DFT results

DFT-HSE06 run on BaLaNiS3 (Cmcm) finished: largest absolute integrated magnetization in any Ni atomic sphere = 0.92 μ_B
DFT-r2SCAN run on P4Sn (P21/c) finished: N(E_F) = 0.18 per eV per atom
DFT-r2SCAN run on Ag5Se (P-62m) finished: bare Drude plasma energy = 3.88 eV, smallest principal value of unscreened ħω_p = 3.35 eV, lowest plasmon energy ħω_pl = 9.78 eV, solar energy absorption of an opaque layer = 48 %, luminous transmittance T_lum for a 10 nm thin film = 29 %, width of the hyperbolic region = 0.00 eV
DFT-r2SCAN run on CaCdF8NaY (I-4m2) finished: energy offset between the first and second valence bands = 0.03 eV